* Bi6Ca4O13 [Pm, no. 6], Ba-on-Ca substitution (Ba_Ca), 1-in-8 replacement: DFT-HSE06 a-axis length 7.258 angstrom, unit cell dimension b 17.71 angstrom, unit-cell edge length c 6.018 angstrom, average distance from the impurity site to the 7 nearest atoms 2.673 angstrom, volumetric strain based on volume per atom 2.671 %
* C3Ti2W2 [C2/m, no. 12]: DFT-r2SCAN a-axis length 10.06 angstrom, unit cell dimension b 3.038 angstrom, unit-cell edge length c 5.250 angstrom, theoretical density 10.54 g/cc, mean nearest-neighbor separation 2.097 angstrom, interaxial angle β in the conventional cell 101.2 degrees